Computed values

Mn2VSn (space group Fm-3m, no. 225); r²SCAN; net magnetization 1.25 μB/atom
Rb2TlPuSe4 (space group P2/m); r2SCAN+rVV10; net magnetization 0.58 μB/atom